According to PBEsol on r²SCAN geometries, interstitial B (0.6 Å outside the electrode's outer plane; nearest its centre are B at 0.0 Å, Al at 2.1 Å and Al at 2.1 Å) in a stack of metal-insulator-metal stack (monoclinic HfO2(001), Ti3AlC(001) electrodes) (remark: atoms' shifts narrowly missed their lab check; one small model of the interface; the stack's own moments are left out) has an initial-state Ti 2p binding-energy shift caused by the defect (mean over 2 atoms 3.9 Å from the defect's centre) of -0.01 eV.